Calculated properties

According to HSE06 trap levels in a multiphonon trap-assisted tunnelling and Tsu-Esaki device model, threefold F beside Y in HfO2, 2 nm on 1.4 nm of SiO2 with a dipole of +0.2 V has a log10 of the gate leakage current density in A/cm² of -3.70.